{"formula": "N vacancy in a stack of monoclinic HfO2(010) between TiN(001) electrodes with 3.7 more O per nm²", "case": "in the electrode's outer plane at interface 1, at a site bonded to 5 Ti, 9.4×10¹³ per cm²", "xc": "HSE06", "remark": "one site in one model; only its sign was checked against measurements", "Δφbn (positive if EWF rises) [eV]": 0.12}
{"formula": "O vacancy in a TiN(111)/orthorhombic Hf0.5Zr0.5O2/TiN(111) stack with 5.6 extra O atoms per nm²", "case": "4.0 Å from the electrode's outer plane at interface 2, in the orthorhombic Hf0.5Zr0.5O2, at a site bonded to 2 Hf + 2 Zr, 6.3×10¹³ per cm²", "xc": "HSE06", "remark": "one site in one model; includes a false magnetism of the electrode; only its sign was checked against measurements", "Δφbn (positive if EWF rises) [eV]": 0.03}
{"formula": "interstitial hydrogen in a monoclinic HfO2(010) stack between Pt(111) electrodes", "case": "1.7 Å from the electrode's outer plane at interface 1, 9.4×10¹³ per cm²", "xc": "LAK", "remark": "one site in one model; run without spin; only its sign was checked against measurements", "Δφbn (positive if EWF rises) [eV]": -0.04}
{"formula": "H_O in a stack of (010)-oriented m-ZrO2 between (001)-oriented TiN electrodes", "case": "1.8 Å from the electrode's outer plane at interface 1, at a site bonded to 1 Ti + 2 Zr, 9.2×10¹³ per cm²", "xc": "PBEsol", "remark": "one site in one model; the oxide holds a little charge at the Fermi level; only its sign was checked against measurements", "Δφbn (positive if EWF rises) [eV]": -0.04}
{"formula": "Ti-for-Al substitution in the TiN(001)/a-Al2O3/TiN(001) stack (excess O: 5.2 nm⁻²)", "case": "2.2 Å from the electrode's outer plane at interface 1, at a site bonded to 1 N + 5 O, 8.6×10¹³ per cm²", "xc": "PBEsol", "remark": "one site in one model; only its sign was checked against measurements", "Δφbn (positive if EWF rises) [eV]": -0.17}
{"formula": "Y_Al point defect in a-Al2O3 sandwiched by Mo(110) contacts", "case": "2.7 Å from the electrode's outer plane at interface 1, at a site bonded to 4 O, 8.9×10¹³ per cm²", "xc": "r2SCAN", "remark": "one site in one model; includes a wider rearrangement of the stack; another form of the defect shifts it differently; only its sign was checked against measurements", "Δφbn (positive if EWF rises) [eV]": 0.33}
{"formula": "Si in place of Hf in a stack of (010) monoclinic HfO2 between (110) W electrodes", "case": "2.8 Å from the electrode's outer plane at interface 1, at a site bonded to 5 O, 9.4×10¹³ per cm²", "xc": "HSE06", "remark": "one site in one model; includes another atom's leaving its site; only its sign was checked against measurements", "Δφbn (positive if EWF rises) [eV]": -0.03}
{"formula": "N substituting for O in a stack of amorphous SiO2 sandwiched between Ru(0001) electrodes, with 1.1 nm⁻² of excess O", "case": "1.2 Å from the electrode's outer plane at interface 1, at a site bonded to 1 Ru + 1 Si, 10.5×10¹³ per cm²", "xc": "r2SCAN", "remark": "one site in one model; the defect moves or rebonds away from this site; only its sign was checked against measurements", "Δφbn (positive if EWF rises) [eV]": -0.21}